HSE06 on r2SCAN geometries run on a-InGaZnO4 (cooling rate 270 K/ps), H atom (neighbours Ga at 1.56 Å (which has 3 O); nearest O at 2.60 and 2.62 Å) at interstitial H (charge -1; as H on metal; nearest metals Ga at 1.6 Å, Zn at 2.5 Å, Zn at 2.8 Å, Ga at 3.1 Å and Ga at 3.2 Å) (remark: such values missed their lab check, which had only other elements; a learned potential made the glass; usually not the lowest form at this charge) finished: quadrupolar coupling C_Q(²H) = 0.077 MHz, EFG tensor asymmetry = 0.01